Calculated properties

[r²SCAN] Cu in Fm3̄m, cleavage fracture on a (111) plane decorated with Mg_Cu substitutional defects, 4.52 Mg atoms/nm² (1 per 4 primitive surface cells), charge-neutral supercell, cleaved between atomic layers 2.06 Å apart: traction at a rigid opening displacement of 2.2 Å = 3.76 GPa
[r²SCAN] Al in Fm-3m, cleavage through a sheet of Li on Al sites in the (111) plane, 3.63 Li per nm² or 1 per 4 primitive cells of the plane, neutral cell, cut between atomic planes 2.30 Å apart: traction at a rigid opening displacement of 2.2 Å = 2.27 GPa